PBEsol on HSE06 geometries predicts that Ti on Al's site next to interstitial H in wurtzite AlN [P63mc] (charge +1, spin 1/2, about Cs symmetry, nucleus: Ti with 4 N at 1.94 to 2.14 Å, part of the defect and with the most spin) (remark: not checked against measurements; this charge is never the stable one) has a quadrupole coupling eQVzz/h of ⁴⁷Ti of -26.5 MHz.
PBEsol on HSE06 geometries predicts that a Mo(Ti) center in rutile TiO2 [#136] (charge -1, spin 3/2, about D2h symmetry, nucleus: Ti with 6 O at 1.90 to 2.01 Å, 2.95 Å from the atom with the most spin, mean of 2 alike) (remark: not checked against measurements) has a quadrupole coupling eQVzz/h of ⁴⁷Ti of 20.8 MHz.
r²SCAN on HSE06 geometries gives N on O's site next to Ti on Hf's site in HfO2 [Pca21] (charge 0, spin 1/2, on the O site with 3 Hf at a mean 2.10 Å, about C1 symmetry, nucleus: Ti with 1 N at 1.94 Å and 6 O at 2.03 to 2.28 Å, part of the defect, 1.94 Å from the atom with the most spin) (remark: not checked against measurements; this charge is never the stable one; the electron may be partly the host's own; the sign means little, as η is near 1) a quadrupole coupling eQVzz/h of ⁴⁷Ti of 31.3 MHz.
r²SCAN on HSE06 geometries gives a nearest-neighbor Ti(Mg)–H(i) pair in periclase (MgO) (charge 0, spin 1/2, about Cs symmetry, nucleus: Ti with 1 H at 1.62 Å and 6 O at 2.15 to 2.18 Å, part of the defect and with the most spin) (remark: not checked against measurements) a quadrupole coupling eQVzz/h of ⁴⁷Ti of 43.6 MHz.
DD-PBE0 on HSE06 geometries predicts that vanadium incorporated on the Ti sublattice in tetragonal SrTiO3 (charge -1, spin 1, about C1 symmetry, nucleus: Ti with 6 O at 1.85 to 2.04 Å, 3.87 Å from the atom with the most spin) (remark: not checked against measurements; some of the distortion may be the host's own) has a quadrupole coupling eQVzz/h of ⁴⁷Ti of -17.5 MHz.
r²SCAN on HSE06 geometries predicts that a nearest-neighbor Si(N)–Ti(Si) pair in β-Si3N4 (charge +2, spin 3/2, on the N site with 3 Si at a mean 1.74 Å, about Cs symmetry, nucleus: Ti with 5 N at 2.34 to 2.75 Å and 3 Si at 2.56 to 2.66 Å, part of the defect and with the most spin) (remark: not checked against measurements; the ground state is unsure) has a quadrupole coupling eQVzz/h of ⁴⁷Ti of -26.1 MHz.
HSE06 predicts that a nearest-neighbor Ti(Hf)–H(i) pair in HfZrO4 [#7] (polar orthorhombic phase, Hf and Zr in alternate (001) planes, charge -2, spin 1/2, about C1 symmetry, nucleus: Ti with 7 O at 2.05 to 2.51 Å, part of the defect and with the most spin) (remark: not checked against measurements) has a quadrupole coupling eQVzz/h of ⁴⁷Ti of 48.6 MHz and a field-gradient asymmetry η of 0.59.